r2SCAN-D4//ωB97X-D3(BJ) run on gaseous NbMe, name: methylniobium (remark: not checked against measurements; a ground state's spin is unsure) finished: EA_adiab = 0.49 eV, first VDE of the corresponding monoanion = 0.49 eV
HSE06 hybrid DFT run on C in Fd-3m, Tc on C's site, in its lowest form at each charge finished: ε(0/1+) − Ev = 1.19 eV, ∂(ε(+1/0) − E_VBM)/∂P = -1 meV/GPa, pressure coefficient of the (+1/0) transition level relative to the conduction band, as depth below the CBM = 6 meV/GPa
r2SCAN+rVV10 run on wurtzite-structure AlN containing 8.33 at.% zinc and 8.33 at.% titanium relative to total cations, (0001) film, +2% epitaxial strain, one Al40Zn4Ti4N48 SQS supercell (remark: not checked against measurements) finished: basal-plane static dielectric constant at fixed strain = 9.15, static dielectric constant along c at fixed strain = 12.33
ωB97M-V/SMD//B3LYP-D4 run on aqueous cleavage of the Si-N bond of Si(NHSiH3)2(OH)-NHSiH3 (a cluster model of silicon nitride) by NH2OH (by its O), extra explicit waters: 3, etchant: 1 M, mechanism: associative (remark: this method missed its lab check; ωB97M-V's Si-N barriers are far below those from measured etch rates) finished: Δ‡G at 25 °C (greatest increase from the reactants or any preceding local minimum) = 65.5 kJ mol⁻¹, per-bond log10 TST rate (rate in s⁻¹) for 1 M etchant at T = 25 °C = 1.3, log_10 of the second-order transition-state theory rate constant per bond in M⁻¹ s⁻¹ (25 °C, dilute limit) = 1.3
PBE0-D3(BJ) run on gas-phase reaction NbOI3 → NbOI2 + I finished: initial-state Nb-I bond length for the ligand that is lost = 2.633 angstrom, total bond order to the leaving ligand (Wiberg-Mayer analysis) = 1.06, inverse compliance constant of the breaking bond = 184 N/m, sum of Bader atomic charges over the leaving ligand in the reactant = -0.42 e, De to unrelaxed fragments = 338 kJ mol⁻¹
CCSD(T)//ωB97X-D3(BJ) run on PH(NH2)(g) dissociating to PH(g) and NH2(g) (remark: not checked against measurements; a structure keeps a stray imaginary mode) finished: bond dissociation energy D_0 = 3.22 eV
r2SCAN+rVV10 run on Hf0.5Zr0.5O2 in the tetragonal P42/nmc structure with Ga replacing 6.25% of the cations, charge-balanced by vacancies on 1.56% of the O sites, Hf15Zr15Ga2O63 SQS supercell, one configuration, matched to the polar phase's (111) plane at +1% biaxial strain, own lowest-energy orientation (remark: the tetragonal cell is distorted, and is tetragonal only on average) finished: mean Z* of Ga = 3.29 e, mean Z* of Hf = 5.21 e, mean Z* of Zr = 5.33 e, mean Z* of O = -2.61 e
optB88-vdW on rev-vdW-DF2 geometries run on bare (111)-oriented copper surface, ordered monolayer of the carboxylic acid C7H6O2 (R-COOH → RCOO* + ½ H2, R = phenyl), molecules packed at 5.21 per nm², 2 to a cell (remark: this kind of calculation missed its lab check; such changes were mostly too negative; noisy by about 0.05 eV) finished: WF shift vs. uncoated substrate = -1.57 eV
scalar-relativistic ωB97M-V run on isolated Rh⁰–I⁰ atom pair, lowest-lying state found, central collision (b = 0), energy in the centre-of-mass frame (remark: not checked against measurements) finished: minimum approach distance at an energy of 1000 eV = 0.718 angstrom, minimum approach distance at an energy of 3000 eV = 0.518 angstrom
DD-PBE0 run on substitutional F at the O site in a-InGaZnO with In:Ga:Zn = 1:3:2, EF = E_CBM, μ referenced to ½F2 and ½O2 (remark: a learned potential made the glass; not checked against measurements) finished: standard deviation of the formation energy over sites, charge state +1 = 0.47 eV
r2SCAN meta-GGA run on In2O3 (amorphous), O atom (bonded to 3 In; 3.33 Å from the defect) at an O vacancy (charge +2; the missing O was bonded to 3 In; nearest metals In at 2.5 Å, In at 2.7 Å, In at 2.8 Å, In at 2.9 Å and In at 3.6 Å) (remark: not checked against measurements; a learned potential made the glass; without the cell's charged background, about 0.2 eV higher per unit of positive charge; with the core hole its sign may differ) finished: ΔEB(O 1s, initial state) with respect to the pristine-film O average = -0.32 eV, initial-state oxygen 1s core-electron binding energy minus that of the same atom without the defect = 0.22 eV
r2SCAN meta-GGA run on wurtzite zinc(II) oxide, complex formed by H at an interstitial site and Li at the Zn position, charge 0, C3v symmetry, atom: the defect's H, with 1 O as neighbours finished: on-site IFC along the stiffest principal axis (rest of the lattice fixed) = 48.9 eV/Å², on-site IFC (intermediate axis, other atoms fixed) = 1.46 eV/Å², self-force constant along the softest principal axis with the rest of the lattice frozen = 1.43 eV/Å², harmonic ZPE(H) − ZPE(D) = 86 meV
r2SCAN-D4//ωB97X-D3(BJ) run on gas-phase dissociative ionization e⁻ + TiCl3(StBu) → TiCl3 + StBu⁺ (rearranged) + 2 e⁻ (remark: not checked against measurements) finished: thermochemical threshold Eth(0 K) = 9.22 eV
LAK on r2SCAN geometries run on amorphous ternary oxide containing gallium and zinc in a mole ratio of 1 to 5, O atom (bonded to 1 Ga and 2 Zn; 2.83 Å from the defect) at an O vacancy holding one H (charge +1; as H on metal; the missing O was bonded to 1 Ga and 3 Zn; nearest metals Zn at 1.5 Å, Zn at 2.1 Å, Zn at 2.1 Å, Ga at 2.4 Å and Zn at 3.4 Å) (remark: such values missed their lab check; a learned potential made the glass) finished: ¹⁷O quadrupolar coupling constant C_Q = 3.59 MHz
LAK on r2SCAN geometries run on InGaZnO4 in a low-density amorphous state at 5.24 g/cm³, H atom (nearest O at 0.967 and 2.61 Å; its O has Zn at 1.95 Å (which has 3 O), Zn at 2.07 Å (4 O), In at 2.58 Å (5 O)) at an O vacancy holding two H (charge +1; as one H on metal and a hydroxyl; the missing O was bonded to 1 In, 1 Ga and 1 Zn; nearest metals Ga at 1.7 Å, Zn at 2.0 Å, Zn at 2.9 Å, In at 3.0 Å and In at 3.6 Å) (remark: a learned potential made the glass) finished: atomic s spin population ρs in the PAW sphere = 0.000 electrons
r2SCAN+rVV10 run on Mo(110) with no preadsorbed species, band of the up-and-down vibration of H bonded to three Mo (mixed with the in-plane vibration of H bonded to three Mo; 2 modes per cell) at the reacting site after the step H2 → H* + H* (H2 dissociates at a bond to H), 1.1 nm² surface cell (remark: such values missed their lab check in r2SCAN+rVV10; the product may have lower forms) finished: harmonic frequency ω of the band's lowest-frequency mode = 1174 cm-1, harmonic wavenumber of the highest mode in the band = 1181 cm-1